Simulation summary

At the r2SCAN meta-GGA level, tetragonal AgNi3Fe2 (P4/mmm) (remark: doubtful: it relaxed to a cell whose proportions differ from the given one's by over 8%) shows a lowest optical phonon frequency at Γ (imaginary shown as negative) of 88.41 cm⁻¹.
According to PET-MAD-S 1.6 (machine-learned potential), Sr2Ca2Bi2S (I4/mmm) (-4.5% uniaxial strain along [001], other dimensions held) has a lowest optical phonon frequency at Γ (imaginary shown as negative) of 42.90 cm⁻¹.
At the DFT-LDA level, monoclinic BiSBr (bismuth thiobromide) (P21/m) shows a lowest optical phonon frequency at Γ (imaginary shown as negative) of 25.11 cm⁻¹.
At the GGA-PBEsol level, orthorhombic LaLuO3 (lanthanum lutetium oxide) (Pnma) shows a lowest optical phonon frequency at Γ (imaginary shown as negative) of 71.48 cm⁻¹.
According to PET-MAD-S 1.6 (machine-learned potential), orthorhombic ZrSi2C3 (Imm2) has a lowest optical phonon frequency at Γ (imaginary shown as negative) of 184.8 cm⁻¹.
At the HSEsol level, tetragonal InV2 (I4/mmm) shows a lowest optical phonon frequency at Γ (imaginary shown as negative) of 170.2 cm⁻¹.
According to HSE06 hybrid DFT, orthorhombic Mg2CdSTe2 (C222) has a lowest optical phonon frequency at Γ (imaginary shown as negative) of 28.04 cm⁻¹.
At the PET-MAD-S 1.6 (machine-learned potential) level, rhombohedral ThSrCl6 (R-3) shows a lowest optical phonon frequency at Γ (imaginary shown as negative) of 52.66 cm⁻¹.